Computed values

Ni(iPr-amd)2 adsorbed on Ni-terminated δ-Ni2Si(100) (axes b < a < c), iPr-amd: N,N'-diisopropylacetamidinate / detailed balance with unit sticking on r2SCAN+rVV10//rev-vdW-DF2 (remark: the same calculation in rev-vdW-DF2 missed its lab check on binding energies) / log10 of the desorption rate constant in s⁻¹ (200 °C) -16.3 / log10 of the desorption rate constant in s⁻¹ (300 °C) -9.6 / log10 of the desorption rate constant in s⁻¹ (400 °C) -5.0
amorphous indium gallium zinc oxide with an atomic ratio of In:Ga:Zn = 3:1:1, In atom (neighbours O at 2.10, 2.11, 2.21, 2.23 and 2.36 Å; nearest metal Ga at 3.10 Å; 1.71 Å from the defect) at an O vacancy (charge +1; the missing O was bonded to 2 In and 1 Ga; nearest metals In at 1.7 Å, Ga at 2.0 Å, In at 2.3 Å, In at 3.0 Å and In at 3.4 Å) / r2SCAN (remark: not checked against measurements; a learned potential made the glass; it may ionize in a larger cell; this method's Ga and In couplings were 30 to 70% too small in two measured radicals; the isotropic part lacks core polarization; this form is never the stable one in HSE06) / isotropic ¹¹⁵In hyperfine coupling 1574 MHz / principal ¹¹⁵In hyperfine value (smallest in size) 1529 MHz / principal ¹¹⁵In hyperfine value (middle in size) 1531 MHz / principal ¹¹⁵In hyperfine value (largest in size) 1661 MHz
3C-SiC (F-43m), Au on Si's site / DD-RSH-CAM (remark: spin-orbit coupling matters here, and is left out; less sure for a partly filled d or f shell) / transition level above valence band (+1/0) 0.72 eV / transition level below conduction band (+1/0) 1.72 eV / transition level above valence band (0/-1) 1.83 eV / transition level below conduction band (0/-1) 0.61 eV
biaxially strained Cl-covered Si(001)-(2×1), ε = +1.5%, reaction GeH4(g) + Cl* → H* + GeH3Cl(g) (exchange with a surface group; the two bonds swap partners) at a surface Si atom, 2.44 nm² surface cell / rev-vdW-DF2//r2SCAN+rVV10 (remark: not checked against measurements) / activation barrier (from the adsorbed state) 1.46 eV / transition-state energy (relative to the separated reactants) 1.34 eV / reverse barrier (from the adsorbed products) 1.15 eV / overall barrier (largest rise from any state to a later one, desorption included) 1.46 eV
Cu2O(100) with 5.6 bridging OH per nm² (a model of copper's native oxide), reaction O-H* + TiCl4 → O-TiCl3* + HCl, 1.43 nm² cell, gas at 10 Pa / transition-state theory on rev-vdW-DF2//r2SCAN+rVV10 (remark: this method missed its lab check on sticking probabilities; includes a rearrangement of the surface; with estimated vibrations) / Arrhenius activation energy of the reaction from the adsorbed state (250 °C) 0.45 eV / log10 of the rate constant of the reaction from the adsorbed state in s⁻¹ (250 °C) 8.0
single interstitial Cu atom in a-As2Se3, +1 charge state, Fermi level at the middle of the gap, averaged over supercells using the most stable site in each / r2SCAN (remark: not checked against measurements; a learned potential made the glass; the guest binds to a flaw of the glass in some cells) / solution energy (against bulk Cu) 0.00 eV / solution energy (against a free Cu atom) -3.90 eV
low-cristobalite SiO2 (101) facet terminated by single silanols at 4.9/nm², Ge atom (in C6H20GeHfN3O3; bonded to 3 O, and to O of the surface) of the adsorbed product of the step Ge-O-H* + Hf(NMe2)4 → Ge-O-Hf(NMe2)3* + HNMe2 (earlier: GeCl4 binds at O-H and loses Cl as HCl, then H2O replaces the grafted group's Cl with OH, releasing HCl (three times)), areal coverage of 0.61 per square nanometer / PBEsol ΔSCF on r2SCAN+rVV10 geometries (remark: not checked against measurements; a 3p hole stands in for the 3d one; the product may have lower forms) / core-level Ge 3d5/2 binding-energy shift (relative to Ge bonded to 4 Cl in gaseous GeCl4) -2.11 eV
amorphous In-Zn-O with In:Zn = 1:2, metal atom (of those within 4 Å) whose 1s level changes most at an O vacancy (charge +2) / r2SCAN (remark: such values missed their lab check, which had only other elements; a learned potential made the glass; some sites aren't minima in HSE06; some sites include a lasting rearrangement of the glass) / size of the quadrupole coupling C_Q of ¹¹⁵In (mean over 4 sites where that is In) 251 MHz / size of the quadrupole coupling C_Q of ¹¹⁵In (lowest of 4 sites where that is In) 193 MHz / size of the quadrupole coupling C_Q of ¹¹⁵In (highest of 4 sites where that is In) 351 MHz / scatter (1σ) of the size of the quadrupole coupling C_Q of ¹¹⁵In (over 4 sites where that is In) 69 MHz
In-substituted AlN in the layered hexagonal phase, kept flat, with In at 4.17% cation-site occupancy, zero stress, one Al46In2N48 special quasirandom structure (SQS) / PBEsol (remark: not checked against measurements) / energy relative to the wurtzite phase 213.4 meV per formula unit
Pt(110) + 6.9 Cl/nm² (adsorbed on the bare surface), reaction Cl(g) → Cl(surface), 0.87 nm² surface cell / rev-vdW-DF2//r2SCAN+rVV10 (remark: r2SCAN+rVV10 missed its lab check; its electronic state is in doubt; r2SCAN+rVV10's magnetism here may be an artefact) / mean reaction energy (from zero up to this coverage) -3.16 eV
Co at the Σ7(321)[-111] symmetric tilt GB in bcc W, dopant on W site, 2.66 dopant atoms/nm² / PBEsol + Landauer transport (remark: the same calculation in r2SCAN missed its lab check on pure metals' clean boundaries; the functionals differ widely on the added resistance; what a magnetic solute adds depends strongly on the functional; the functionals differ on the solute's moment; may not be converged; its magnetic state is unsure) / specific resistance added to the clean boundary's 0.24 fΩ m² / specific resistance 1.35 fΩ m² / mean electron reflection probability 55.1 % / Landauer conductance per area 0.4095 ×10¹⁵ S/m²
polar orthorhombic (Pca21) HfO2 with Mg on 3.12% of the cation sites and compensating vacancies on 1.56% of the O sites, (111) film at 0% biaxial strain, one quasi-random Hf31MgO63 cell, uniform polarization reversal with oxygen crossing the cation planes, through Pbcm / HSE06 on r2SCAN+rVV10 geometries / calculated band gap (at the transition state) 5.1 eV